First-principles data

We ran r²SCAN on monoclinic Na3Ce2PrS6 [C2/m, monoclinic] and found that its net moment without the 4f moments of Pr is 2 μB per formula unit and its magnetisation without the 4f moments of Pr is 0.078 T.
We ran r²SCAN on cubic CaAg2In [Fm-3m, cubic] and found that its mean Bader charge (Ca) is 1.36 e, its mean Bader charge (Ag) is -0.64 e and its mean Bader charge (In) is -0.09 e.
When Sr2CuSi2O7 [P-421m] is calculated with r²SCAN, the shear modulus is 43.7 GPa, the Young's modulus is 114 GPa, the Poisson ratio is 0.30, the density is 4.05 g/cm³, the hydrostatic bulk modulus is 95.3 GPa and the universal anisotropy index is 0.21.
We ran r²SCAN on Ta4VRu5 [P4/mmm] and found that its colour CIELAB (L*) is 79, its colour CIELAB (a*) is -1, its colour CIELAB (b*) is -3 and its colour CIELAB (C*) is 3.
We ran r²SCAN on KIO2F2 [Pca21] and found that its bulk over shear modulus is 2.78, its longitudinal sound speed is 3.03 km/s, its transverse sound speed is 1.49 km/s, its mean sound speed is 1.68 km/s, its Debye temperature is 192 K and its minimum lattice thermal conductivity is 0.50 W/(m K).
We ran r²SCAN on cubic Ho10Mn13C18 [I-43m, cubic] and found that its states at the Fermi level per eV per atom of its element (Ho 5d) is 0.074, its states at the Fermi level per eV per atom of its element (Mn 3d) is 0.21 and its states at the Fermi level per eV per atom of its element (C 2p) is 0.047.
We ran r2SCAN+U on monoclinic Ca2MgPuO6 [P2_1/c, monoclinic] and found that its formation energy is -3.05 eV per atom.
When triclinic C19H14N2 [P-1, triclinic] is calculated with r2SCAN+rVV10, the bulk over shear modulus is 3.07, the longitudinal sound speed is 3.64 km/s, the transverse sound speed is 1.74 km/s, the mean sound speed is 1.95 km/s, the Debye temperature is 274 K and the minimum lattice thermal conductivity is 0.88 W/(m K).
When Rb2BaSnTe4 [I-42m] is calculated with r2SCAN+rVV10, the mean Bader charge (Rb) is 0.77 e, the mean Bader charge (Ba) is 1.42 e, the mean Bader charge (Sn) is 0.76 e and the mean Bader charge (Te) is -0.93 e.
When monoclinic lanthanum disilicate [C2/m, monoclinic] is calculated with r²SCAN, the electron mass (at 10° from c) is 0.57 m_e, the electron mass (along b) is 0.83 m_e and the electron mass (at 10° from the normal to the bc plane) is 0.88 m_e.
We ran r²SCAN on tetragonal La5Ga4Al [P4/mmm, tetragonal] and found that its states at the Fermi level per eV per atom of its element (La 5d) is 0.45, its states at the Fermi level per eV per atom of its element (La 4f) is 0.057, its states at the Fermi level per eV per atom of its element (Ga 4s) is 0.030, its states at the Fermi level per eV per atom of its element (Ga 4p) is 0.22 and its states at the Fermi level per eV per atom of its element (Al 3p) is 0.18.
We ran r²SCAN on tetragonal La2YPd2 [P4/mbm, tetragonal] and found that its field gradient Vzz (Pd) is 6.55 ×10²¹ V/m², its field gradient's asymmetry (Pd) is 0.65, its quadrupole coupling size (Pd) is 105 MHz and its highest NQR line (Pd) is 29.3 MHz.
When the Mössbauer signal from 119Sn nuclei in tetragonal La2Au3Sn6 [I4mm, tetragonal] is calculated with r²SCAN, the mean isomer shift against CaSnO3 or SnO2 is 2.14 mm/s.
When Heusler Fe2CrAl is calculated with r²SCAN, the states at the Fermi level per eV per atom of its element (Fe 3d) is 0.66, the states at the Fermi level per eV per atom of its element (Cr 3d) is 0.73 and the states at the Fermi level per eV per atom of its element (Al 3p) is 0.18.
When tetragonal LaAu4Zn2 [I4/mmm, tetragonal] is calculated with r²SCAN, the bulk modulus is 112 GPa.
We ran r2SCAN+rVV10 shifted to the HSE06 gap on CsAu3Te2 [P-3m1] and found that its refractive index at 589 nm (across c) is 2.95 and its refractive index at 589 nm (along c) is 3.04.
When monoclinic KHBr [C2/m, monoclinic] is calculated with HSE06, the calculated least direct gap is 6.20 eV and the calculated band gap with spin-orbit coupling is 6.12 eV.
When tetragonal WCr2Ga [P4/mmm, tetragonal] is calculated with r²SCAN, the mean Bader basin volume (W) is 17.1 Å³, the mean Bader basin volume (Cr) is 11.4 Å³ and the mean Bader basin volume (Ga) is 15.0 Å³.
We ran r²SCAN on hexagonal cesium lithium molybdate [P6_3, hexagonal] and found that its electrons per atom (filled shells, Cs 5p) is 5.9, its band centre from the valence band top (filled shells, Cs 5p) is -5.70 eV, its electrons per atom (filled shells, Mo 4d) is 3.5, its band centre from the valence band top (filled shells, Mo 4d) is -3.04 eV, its electrons per atom (filled shells, O 2p) is 4.9 and its band centre from the valence band top (filled shells, O 2p) is -1.36 eV.
We ran r²SCAN on Ti4AuSiN2 [P-6m2] and found that its states at Fermi level with spin-orbit coupling is 0.39 per eV per atom.
When tetragonal Sr2Ag2TeSeF2 [P4mm, tetragonal] is calculated with r²SCAN, the electron mass (in the ab plane) is 0.28 m_e and the electron mass (along c) is 0.38 m_e.
When KBeAcF6 [P21/m] is calculated with r²SCAN, the energy above hull is 35 meV/atom, the cohesive energy is 5.37 eV/atom, the density is 4.69 g/cm³ and the formation energy with spin-orbit coupling is -3.877 eV/atom.
When hexagonal KLaSe2 [P6_3/mmc, hexagonal] is calculated with r2SCAN+rVV10, the distance to the next valence band is 0.00 eV.
We ran r²SCAN on monoclinic La5O2NS4 [C2/m, monoclinic] and found that its hole mass (along b) is 0.84 m_e and its hole mass (along a) is 20 m_e.